DFT results

According to r2SCAN, a Si dangling bond (backed by three Si, a model of the Pb1 centre) with N in place of the Si near the interface of SiO2 on (001)-oriented Si (Si side of interface 2, d = 0.7 Å) (remark: one site in one model; not checked against measurements) has a passivation reaction energy (negative if exothermic) exchanging atoms with N2 molecules and Si (Fermi level at mid-gap of Si) of -1.22 eV.